Simulation summary

crystal  space group  case  theory  remark  result
Co3Pt2Si10  #139  -1.5% (100) biaxial strain, out-of-plane dimension fixed  TPSS  -  density of states within about 0.4 eV of the Fermi energy 0.220 states/eV per atom
Ba3HfNb2O9  #123  -  MACE-MPA-0 (machine-learned potential)  -  Voigt–Reuss–Hill shear modulus 78.27 GPa; E_Hill 201.3 GPa; isotropic Poisson ratio (VRH) 0.286; longitudinal acoustic velocity (polycrystalline average) 6.097 km/s; polycrystalline shear wave velocity 3.340 km/s; Debye temperature ΘD from the average sound velocity 454.5 K
Pb4SSe3  #123  -  LDA  doubtful: it includes the strain energy of another functional's geometry  E_f -0.52 eV per atom
alpha-silicon nitride  -  uniaxially strained by -1% along [1-100]  SevenNet-0 (machine-learned potential)  -  total energy per atom referenced to zero strain 1.079 meV atom⁻¹; tension-positive uniaxial stress -3.217 GPa
TlNiSb2  #115  same cell size and shape as TlAlSb2  GGA-PBEsol  -  mean distance to the closest neighbouring atom 2.632 Å; ⟨dNN⟩ (Ni site, 4-fold coordination) 2.433 Å
Cu2AgSn  #225  sheared by +4.5% between the [110] and [001] axes  MACE-MPA-0 (machine-learned potential)  -  total energy per atom referenced to zero strain 4.866 meV atom⁻¹; shearing stress (τ) 2.162 GPa
aluminum antimonate  #154  -  GGA-PBEsol  -  lowest zone-center optical phonon frequency (negative if imaginary) 21.91 cm-1; orientationally averaged electronic relative permittivity εr,∞ 3.071; static refractive index n(0) averaged over directions 1.752; double refraction (ne − no) 0.022
Ba2BiTaO6  #38  -  r²SCAN+rVV10  -  V/N 16.6 Å³ per atom
MgSb2  Amm2  -  LDA  -  density of states within about 0.4 eV of the Fermi energy 0.448 states/eV per atom; energy relative to the P21/m phase 42.26 meV atom⁻¹
Cs2Pb2Cl3I3  #25  at a pressure of 1 GPa  GGA-PBE  -  V/N 42.7 Å³ per atom
sodium selenite  #150  (0001)-plane biaxial strain: +0.75%  PET-OMat-S (machine-learned potential)  -  total energy per atom referenced to zero strain 0.553 meV atom⁻¹; average in-plane stress (tensile positive) 0.756 GPa
LiIn2  #164  -  r²SCAN  -  E_f -0.19 eV per atom